{"formula": "third intermediate in the aqueous cleavage of the Si-O bond of Si-OH at a bridgehead of the cage Si(OSiH2O)3SiH (a cluster model of SiO2) by water", "case": "3 further explicit waters, in pure water, associative path; at this point: adduct", "xc": "B3LYP-D4/C-PCM", "interatomic distance r(Si-O) for the bond to the departing group [Å]": 1.925}
{"formula": "the second intermediate in the aqueous cleavage of the Si-O bond of Si(OSiH3)(OH)2-OH (a cluster model of SiO2) by H2F3⁻", "case": "3 further explicit waters, etchant at 1 mol/L, associative path; at this point: adduct", "xc": "B3LYP-D4/C-PCM", "interatomic distance r(Si-O) for the bond to the departing group [Å]": 1.859, "Si-F bond length (entering group) [Å]": 1.714, "entering group–reaction centre–leaving group bond angle [degrees]": 179}
{"formula": "TS1 structure on the aqueous-phase pathway for Si–O scission of Si(OSiH3)(OH)2-OSiH3 (a molecular model of SiO2) by the OH⁻ anion", "case": "4 further explicit waters, etchant at 1 mol/L, associative path; at this point: Si-O forms and H transfer", "xc": "B3LYP-D4/C-PCM", "interatomic distance r(Si-O) for the bond to the departing group [Å]": 1.640, "magnitude of the imaginary wavenumber [cm-1]": 199, "forming Si–O bond distance [Å]": 2.364, "angle of the bond being formed to the leaving-group bond [degrees]": 85}
{"formula": "second intermediate in the aqueous cleavage of the Si-O bond of SiF3-OSi(NH2)3 (a cluster model of silicon oxynitride) by H3PO4", "case": "3 further explicit waters, etchant at 1 mol/L, associative path; at this point: adduct", "xc": "B3LYP-D4/C-PCM", "interatomic distance r(Si-O) for the bond to the departing group [Å]": 1.749}